* In4TeSeS2 (Pm): MACE-MPA-0 (machine-learned potential) (remark: doubtful: it relaxed to a cell whose proportions differ from the given one's by over 8%) bulk modulus 21 GPa
* MoSeTe (R3m): PBE+D3(BJ) volume 22 Å³/atom
* K2CuFeBr6 (P4/mmm): MS2 (remark: doubtful: it includes the strain energy of another functional's geometry) energy of formation -1.0 eV/atom
* FeB-type TiSi (Pnma), +1.6% uniaxial strain along [001]: MACE-MPA-0 (machine-learned potential) volume 15 Å³/atom
* Cu₂ZnSnO₄ (P-3m1), (0001)-plane biaxial strain: -1.5%: GGA-PBEsol lattice constant a 3.184 Å, lattice constant c 11.60 Å, density 6.114 g/cm³, mean distance to the nearest neighbour 1.894 Å, shortest distance from Zn to its first shell of neighbours 2.092 Å, longest distance from Zn to its first shell of neighbours 2.092 Å
* vacancy-ordered double perovskite rubidium hexaiodoplatinate, (001) in-plane biaxial strain of +3%, no out-of-plane cell relaxation: r²SCAN mean distance to the nearest neighbour 3.009 Å, shortest distance from Rb to its first shell of neighbours 4.089 Å, longest distance from Rb to its first shell of neighbours 4.145 Å
* CuAu-ordered Ga₀.₅Al₀.₅As (P-4m2), -1% uniaxial deformation along [001]: LDA lowest optical phonon at the zone centre (negative if imaginary) 84.09 cm⁻¹
* ordered W₀.₅Mo₀.₅S₂ (P-6m2), (0001)-plane biaxial strain: +1%: PBE+D3(BJ) static permittivity 12